Gd2S3 [I-42d, no. 122]
functional: r2SCAN
largest atomic moment: 6.97 μB
magnetisation: 0.00 T
lead of parallel spins over the best other order: -4 meV per magnetic atom

Th3Al4 [Immm, no. 71]
functional: r2SCAN
density: 7.44 g/cm³
energy above competing phases: 15 meV/atom
cohesive energy: 5.01 eV/atom
states at Fermi level: 0.49 per eV per atom

K2NaSbS3 [Cc, no. 9]
functional: HSE06
theoretical least direct gap: 3.49 eV

CaMgTe2 [P-421m, no. 113]
functional: r2SCAN
formation energy: -1.39 eV per atom

OsSe2 [Pnnm, no. 58]
functional: HSE06+D3
theoretical band gap: 1.22 eV

ReGaSi [P3212, no. 153]
functional: r2SCAN
bulk modulus: 230 GPa

Fe2SeS3 [Pm]
functional: r²SCAN+rVV10
theoretical band gap: 1.08 eV

CsZnBS3 [Ama2, no. 40]
functional: r2SCAN
formation energy: -0.94 eV per atom